Within LAK + a wind-force scattering model, the jump of one solute Ru atom into a neighboring Mo vacancy in Mo (space group Im-3m) (2.73 Å jump with fractional vector 0.5, 0.5, 0.5) (remark: the same calculation in r2SCAN missed its lab check; its sign is often wrong in transition metals) is found to have a wind effective valence times resistivity, K, with the current parallel to the atomic jump (negative sign for a wind force along the electron flow) of -148 uOhm cm.

Within PBEsol + a wind-force scattering model, the hop of a single Ga impurity into an adjacent Au vacancy in Au (space group No. 225) (2.92 Å hop along (0, 0.5, 0.5) in fractional coordinates) (remark: the same calculation in r2SCAN missed its lab check) is found to have a wind effective valence times resistivity, K, with the current parallel to the atomic jump (negative sign for a wind force along the electron flow) of -182 uOhm cm.

The jump of one solute Al atom into a neighboring Ru vacancy in Ru (space group P63/mmc) (2.7 Å jump with fractional vector 1, 1, 0) was studied in r2SCAN + a wind-force scattering model (remark: this method missed its lab check; its sign is often wrong in transition metals), where its wind effective valence times resistivity, K, with the current parallel to the atomic jump (negative sign for a wind force along the electron flow) equals 67 uOhm cm.

Within PBEsol + a wind-force scattering model, the hop of a single Fe impurity into an adjacent Cu vacancy in Cu (space group No. 225) (2.53 Å hop along (0, 0.5, 0.5) in fractional coordinates) (remark: the same calculation in r2SCAN missed its lab check; the functionals differ widely) is found to have a wind effective valence times resistivity, K, with the current parallel to the atomic jump (negative sign for a wind force along the electron flow) of -332 uOhm cm.